crystal & system & functional & remark & result \\
\hline
BH$_{3}$* + F* → BH$_{2}$* + HF* on Mo(110) predosed to 7.1 F per nm² & 1.12 nm² cell & harmonic transition-state theory on r²SCAN+rVV10//rev-vdW-DF2 & the same calculation in rev-vdW-DF2 missed its lab check on clean surfaces' barriers; the layer rearranges into a higher form than its reference, and a lower one may exist; an adsorbed state may be short-lived & log10 of the backward rate constant in site⁻¹ s⁻¹ at 300 °C and unit coverages 8.6 \\
the reaction MoO2(NH)Cl* → MoO2Cl* + NH* on Mo/N-terminated β-Mo2N(001) & - & harmonic transition-state theory on optB88-vdW//rev-vdW-DF2 & the same calculation in rev-vdW-DF2 missed its lab check on barriers & log10 of the backward rate constant in site⁻¹ s⁻¹ at 300 °C and unit coverages 4.4 \\
the reaction SiHBr* → SiH* + Br* on Si-terminated tetragonal MoSi2(112) & - & harmonic transition-state theory on optB88-vdW//rev-vdW-DF2 & the same calculation in rev-vdW-DF2 missed its lab check on barriers; the surface itself rearranges & log10 of the backward rate constant in site⁻¹ s⁻¹ at 300 °C and unit coverages 8.4 \\
decomposition of adsorbed Al(CH$_{3}$)$_{3}$Cl to adsorbed Al(CH$_{3}$)$_{2}$Cl and adsorbed CH$_{3}$ on the Rh(211) surface & - & harmonic transition-state theory on rev-vdW-DF2 & this method missed its lab check on barriers & log10 of the backward rate constant in site⁻¹ s⁻¹ at 300 °C and unit coverages -2.3 \\
SiH$_{2}$I$_{2}$(ads) → SiH$_{2}$I(ads) + I(ads) on Si-terminated C54-phase TiSi$_{2}$(111) & - & harmonic transition-state theory on RPBE//rev-vdW-DF2 & it probably has a faster way to split & log10 of the backward rate constant in site⁻¹ s⁻¹ at 300 °C and unit coverages 3.1; reactive sticking coefficient at 300 °C (log10) -9.5 \\
reaction Al(Me-amd)* → Al* + Me-amd* on Al-terminated θ-CuAl2(001) precovered with 8.2 N per nm² & 1.46 nm² cell, Me-amd: N,N'-dimethylacetamidinate & harmonic transition-state theory on r²SCAN+rVV10//rev-vdW-DF2 & the same calculation in rev-vdW-DF2 missed its lab check on clean surfaces' barriers; the surface itself rearranges; the layer rearranges into a higher form than its reference, and a lower one may exist; an adsorbed atom has sunk below the surface; the saddle has no imaginary mode on a rigid slab; the search may have missed a lower arrangement of the layer; may include a further rebuilding of the surface; the barrier may be too low, as DFT didn't follow the whole path; DFT didn't follow the whole path & log10 of the backward rate constant in site⁻¹ s⁻¹ at 300 °C and unit coverages -1.4 \\
the reaction HCN* → CN* + H* on Si-terminated tetragonal WSi2(112) & - & harmonic transition-state theory on optB88-vdW//rev-vdW-DF2 & the same calculation in rev-vdW-DF2 missed its lab check on barriers & log10 of the backward rate constant in site⁻¹ s⁻¹ at 300 °C and unit coverages 0.1; reactive sticking coefficient at 300 °C (log10) -1.3 \\
decomposition of adsorbed Ir(C$_{2}$H$_{4}$)(CO)$_{3}$ to adsorbed Ir(CO)$_{3}$ and adsorbed C$_{2}$H$_{4}$ on the Ir(111) surface & - & harmonic transition-state theory on RPBE//rev-vdW-DF2 & an earlier saddle may be higher & log10 of the backward rate constant in site⁻¹ s⁻¹ at 300 °C and unit coverages 0.8 \\
the reaction SiHI2* → SiI2* + H* on Ni/Si-terminated NiSi(010) (axes b < a < c) & - & harmonic transition-state theory on RPBE//rev-vdW-DF2 & the barrier may be far too high, as the path may not begin at the reactant's lowest pose & log10 of the backward rate constant in site⁻¹ s⁻¹ at 300 °C and unit coverages 4.0 \\
the reaction CH3CHC* → CH2CHC* + H* on Si-terminated PtSi(011) (axes b < a < c) & - & harmonic transition-state theory on r²SCAN+rVV10//rev-vdW-DF2 & the same calculation in rev-vdW-DF2 missed its lab check on barriers & log10 of the backward rate constant in site⁻¹ s⁻¹ at 300 °C and unit coverages -0.5 \\
the reaction Si3H8* → SiH3SiH2SiH2* + H* on Si-terminated CoSi2(111) & - & harmonic transition-state theory on rev-vdW-DF2 & this method missed its lab check on barriers; a pose with a barely broken bond is lower; the saddle is mainly another motion than the bond's breaking & log10 of the backward rate constant in site⁻¹ s⁻¹ at 300 °C and unit coverages 1.7 \\
the reaction Al(CH3)3I* + ScI2* → Al(CH3)2I* + Sc(CH3)I2* on Al/Sc-terminated Al3Sc(111) & - & harmonic transition-state theory on RPBE//rev-vdW-DF2 & the saddle is only one stage's, and another may be higher; DFT didn't follow the whole path & log10 of the backward rate constant in site⁻¹ s⁻¹ at 300 °C and unit coverages 6.2 \\
SiI$_{2}$* dissociation to SiI* + I* over Si-terminated TiSi(210) (lattice constants b < c < a) & - & harmonic transition-state theory on RPBE//rev-vdW-DF2 & - & log10 of the backward rate constant in site⁻¹ s⁻¹ at 300 °C and unit coverages 12.8; reactive sticking coefficient at 300 °C (log10) 0.0 \\
the reaction Ru(acac)(CO)* → Ru(acac)* + CO* on Ru(10-11) & acac: acetylacetonate & harmonic transition-state theory on r²SCAN+rVV10//rev-vdW-DF2 & the same calculation in rev-vdW-DF2 missed its lab check on barriers; close to its periodic image, so may depend on the cell's size & log10 of the backward rate constant in site⁻¹ s⁻¹ at 300 °C and unit coverages 9.0 \\
Al(CH$_{3}$CH(CH$_{2}$)CH$_{3}$)3* + RhF$_{6}$* → Al(CH$_{3}$CH(CH$_{2}$)CH$_{3}$)3F* + RhF$_{5}$* on the Al/Rh-terminated RhAl(110) surface & - & harmonic transition-state theory on r²SCAN+rVV10//rev-vdW-DF2 & the same calculation in rev-vdW-DF2 missed its lab check on barriers; no saddle, as the path falls straight to the products; further bonds break past the saddle & log10 of the backward rate constant in site⁻¹ s⁻¹ at 300 °C and unit coverages -23.5 \\
SiIOCH$_{3}$* → SiOCH$_{3}$* + I* on the Si-terminated NbSi$_{2}$(10$\bar{1}$2) surface & - & harmonic transition-state theory on rev-vdW-DF2 & this method missed its lab check on barriers & log10 of the backward rate constant in site⁻¹ s⁻¹ at 300 °C and unit coverages 4.2 \\
N–Si bond scission of SiN* to N* + Si* over the Al termination of Al$_{3}$Ta(110) & - & harmonic transition-state theory on RPBE//rev-vdW-DF2 & a lower minimum than the products' lies just after the saddle & log10 of the backward rate constant in site⁻¹ s⁻¹ at 300 °C and unit coverages 12.2 \\
bond-breaking step that turns adsorbed AlHF into adsorbed AlF plus hydrogen adatom on Al/Co-terminated CoAl(110) & - & harmonic transition-state theory on rev-vdW-DF2 & this method missed its lab check on barriers & log10 of the backward rate constant in site⁻¹ s⁻¹ at 300 °C and unit coverages 11.5 \\
the reaction SiCl3N(C(CH3)(NCH3))(CH3)* → SiCl2N(C(CH3)(NCH3))(CH3)* + Cl* on Co/Si-terminated CoSi(100) & - & harmonic transition-state theory on rev-vdW-DF2 & this method missed its lab check on barriers; DFT didn't follow the whole path & log10 of the backward rate constant in site⁻¹ s⁻¹ at 300 °C and unit coverages -4.2; reactive sticking coefficient at 300 °C (log10) 0.0 \\
reaction TaCp(CO)4* → Ta(cyclo[CCHCHCHCH])(CO)4* + H* on Si-terminated TaSi2(10-12) & - & harmonic transition-state theory on RPBE//rev-vdW-DF2 & the surface itself rearranges & log10 of the backward rate constant in site⁻¹ s⁻¹ at 300 °C and unit coverages 3.3; reactive sticking coefficient at 300 °C (log10) -25.2 \\
Al(CH$_{3}$)$_{2}$BrCl* → Al(CH$_{3}$)$_{2}$Br* + Cl* on the Al-terminated Al$_{3}$Ti(110) surface & - & harmonic transition-state theory on optB88-vdW//rev-vdW-DF2 & the same calculation in rev-vdW-DF2 missed its lab check on barriers; an adsorbate has partly split; the path may rise further; only an estimate, as no saddle converged; further bonds break past the saddle & log10 of the backward rate constant in site⁻¹ s⁻¹ at 300 °C and unit coverages 8.8 \\
elementary step AlH$_{2}$Br* → AlH$_{2}$* + Br* on the Al-terminated (110) surface of γ-TiAl & - & harmonic transition-state theory on r²SCAN+rVV10//rev-vdW-DF2 & the same calculation in rev-vdW-DF2 missed its lab check on barriers; the slab's lower magnetic state isn't used & log10 of the backward rate constant in site⁻¹ s⁻¹ at 300 °C and unit coverages 11.6; reactive sticking coefficient at 300 °C (log10) 0.0 \\
reaction Zn(C2H5)(dmap)* → Zn(C2H5)* + dmap* on Cu(111) & dmap: 1-dimethylamino-2-propoxide & harmonic transition-state theory on RPBE//rev-vdW-DF2 & DFT didn't follow the whole path & log10 of the backward rate constant in site⁻¹ s⁻¹ at 300 °C and unit coverages 9.1; reactive sticking coefficient at 300 °C (log10) -9.9 \\